Computed values

HfPtS₃Te in P3m1, no. 156, +3% uniaxial strain parallel to [0001] by HSE06 => calculated minimum direct band gap 1.415 eV, median ħω of optical transitions 3.522 eV
Sc₂Ru₆B in Fm-3m, no. 225 by r2SCAN => average DOS within approximately ±0.2 eV of the Fermi level 1.219 states/eV per atom
C₂H₄O₂SSe in Pc, no. 7, under 1.5 GPa by HSE06+D3(BJ) (remark: without LO-TO splitting) => top zone-centre optical mode 3238 cm⁻¹
InGeTe₂ in Fd-3m, no. 227 by BEEF-vdW (remark: doubtful: it includes the strain energy of another functional's geometry) => relative energy vs. R-3m ordering 2.082 meV per atom
Al₂Cr₂C₃ in C2/m, no. 12 by r2SCAN => volume per atom 10 A^3/atom
HRhS₂ in Pmn2₁, no. 31 by optB88-vdW => calculated Eg 0.3 eV
Mn2CoSi3 in Cmmm, +1.5% uniaxial strain along [100] by CHGNet 0.3.0 (machine-learned potential) => volume per atom 13 A^3/atom
Ag3PS4 in Pmn21, +6.75% shear strain between [001] and [010] by PBEsol => hole conductivity effective mass (directional harmonic mean) 0.843 m₀, strain energy Es 3.919 meV per atom, stress in shear 0.896 GPa